DFT results

Within r2SCAN+rVV10, cubic ZrC(100) on orthorhombic InGaN$_{2}$(010) [wurtzite (10-10)] is found to have a shortest distance across of 1.50 Å and an interface dipole of -0.37 eV.